According to r2SCAN + T-matrix, zirconium on the aluminum site (Zr(Al)) in α-aluminum oxide (charge +1) (remark: not checked against measurements; the defect's scattering is probably a little low; a charged defect's resonance can depend on the cell's size) has a frequency of the lowest phonon-scattering resonance, sharp or broad, determined from scattering phase shifts of 4.2 THz.
At the HSE06 (partly with r2SCAN force constants) + T-matrix level, Mg on Ga's site in beta-Ga2O3 (C2/m) (octahedral Ga site, charge -1) (remark: not checked against measurements; the defect's scattering is probably a little low; a charged defect's resonance can depend on the cell's size) shows a frequency of the lowest phonon-scattering resonance, sharp or broad, determined from scattering phase shifts of 5.8 THz.
At the PBEsol (partly with r2SCAN force constants) + T-matrix level, gallium on the carbon site (Ga(C)) in 4H-silicon carbide (4H polytype, hexagonal (h) C site, charge +2, 3 unpaired electrons) (remark: not checked against measurements; the defect's scattering is probably a little low; a charged defect's resonance can depend on the cell's size; leaves out scattering by the defect's spin or reorientation; from a small supercell, whose images affect the defect strongly) shows a frequency of the lowest phonon-scattering resonance, sharp or broad, determined from scattering phase shifts of 3.9 THz.
At the r2SCAN + T-matrix level, carbon on the nitrogen site (C(N)) in aluminum nitride (neutral, 1 unpaired electron) (remark: not checked against measurements; leaves out scattering by the defect's spin or reorientation) shows a frequency of the lowest phonon-scattering resonance, sharp or broad, determined from scattering phase shifts of 3.7 THz.